{"compound": "PdPtMg₄Ge₂", "space_group": "P-6m2", "method": "PET-OMat-S (machine-learned potential)", "shear modulus (Hill average) [GPa]": 43.65, "Young's modulus (Hill average) [GPa]": 111.2, "elastic constant C11 [GPa]": 165.7, "elastic constant C12 [GPa]": 85.02, "elastic constant C13 [GPa]": 32.39, "elastic constant C33 [GPa]": 128.8}
{"compound": "Rb2TiBr2Cl4", "space_group": "I4/mmm", "method": "MS1", "volume [Å³ per atom]": 31.2}